Simulation summary

Co at the Σ5 (310)[001] symmetric tilt grain boundary in fcc Rh (1.09 solute atoms per nm²) was studied in PBEsol (remark: the same calculation in r2SCAN missed its lab check), where its segregation energy from its most stable site in bulk Rh (negative if bound) (most stable site) equals -0.19 eV.